First-principles data

DFT-r2SCAN predicts that the neutral La_Cu defect (site 1 of 2) in orthorhombic intermetallic La2Cu3Ga (Fmmm) (36-atom supercell, elemental reference states) has a defect formation energy of 0.68 eV.

DFT-PBEsol gives rhombohedral rubidium lithium indium chloride RbLi2InCl6 (R-3) an energy of formation of -1.66 eV/atom.

HISS predicts that Ti5WZn2 (I4/mmm) has a calculated band gap of 0.00 eV.

DFT-HSE06 gives Te substituting for Sb (site 3 of 5) in Ga4Al2AsSb5 (P3m1) (1 in 20) (remark: doubtful: it includes the strain energy of another functional's geometry) a substitution energy of 0.46 eV.

vdW-DF-cx gives CsCl-type YAl a Poisson's ratio (Hill average) of 0.262.

DFT-PBEsol gives the (010) surface plane of orthorhombic intermetallic NbSn (Cmcm) (10.2 Å slab) a density of states within about 0.2 eV of the Fermi level of 0.829 states/eV per atom.

r2SCAN+rVV10 gives rhombohedral nickel copper sulfide Ni3CuS8 (R-3) (remark: doubtful: the cells may be in different spin or electronic states, so their differences needn't come from the stated change) a density of states within about 0.4 eV of the Fermi level of 0.631 states/eV per atom.

BLYP gives the (111) surface plane of cubic Rb2PdI6 (6.4 Å slab) a calculated smallest direct gap of 0.529 eV.

HSE06+SOC gives the As_S defect (site 5 of 6) in monoclinic cadmium zinc sulfide Cd2ZnS3 (Cm) (site fraction 1/18) a calculated widest gap near the Fermi level of 1.219 eV, a net spin moment of the cell of 0.964 μB, a largest spin moment on one atom of 0.279 μB and a largest orbital moment on one atom, in size of 0.008 μB.

DFT-PBEsol predicts that Be substituting for Fe (12-fold site) in Fe5Al8 (I-43m) (1 in 10) has a density of states within about 0.4 eV of the Fermi level of 0.591 states/eV per atom, a spin polarisation near the Fermi level of -54.09 %, a net spin moment of the cell of 11.87 μB and a largest spin moment on one atom of 1.696 μB.

DFT-r2SCAN predicts that the (110) surface plane of tetragonal intermetallic Pt4Au5 (I4/mmm) (12.1 Å slab) has a mean distance to the nearest neighbour of 2.808 Å, a distance between the film's outermost nuclei of 10.44 Å and a shortest distance between two atoms of 2.762 Å.

DFT-r2SCAN gives the neutral Al_Ni defect in hexagonal intermetallic Nb2NiAl3 (P6_3/mmc) (simulation box of 36 atoms) a mean outward shift of the defect site's first shell of neighbours of 0.121 Å and a largest shift of a host atom of 0.132 Å.